MACE-MPA-0 (machine-learned potential) run on Ge4MoNi2Zr in P4mm, no. 99 finished: elastic tensor component C44 = 91.38 GPa, Poisson's ratio from the Hill-averaged bulk and shear moduli = 0.284, vL (polycrystal) = 5.255 km s⁻¹, S-wave velocity of the polycrystalline material = 2.888 km s⁻¹, θD from elastic constants = 383.9 K
PBEsol run on AgScS2 in I-42d finished: elastic tensor component C33 = 80.23 GPa, elastic tensor component C44 = 11.10 GPa, highest Gamma-point phonon wavenumber of the calculated cell = 352.1 cm-1, Poisson's ratio from the Hill-averaged bulk and shear moduli = 0.435, vL (polycrystal) = 4.423 km s⁻¹, S-wave velocity of the polycrystalline material = 1.497 km s⁻¹
vdW-DF-cx run on Hf3N4Ti in I4/mmm, no. 139 finished: computed bandgap energy = 0.00 eV
PBEsol run on bismuth arsenate in I41/a, no. 88, (110)-plane biaxial strain: -1.5%, cell clamped out of plane (remark: without LO-TO splitting) finished: top zone-centre optical mode = 796 cm-1